We ran rev-vdW-DF2 on an antiparallel bilayer of H-WTe2 on SnS2 in AbC BaB stacking (stacking written from the bottom layer up, anion sites capitalized, lattice mismatch fully accommodated by strain) (remark: not checked against measurements; rough, as the gap is nearly or fully closed; sensitive to the choice of valence shells) and found that its energy relative to AbC AcA stacking is 32.28 meV per unit cell and its vertical distance between the nearest atomic planes of adjacent layers is 3.267 Å.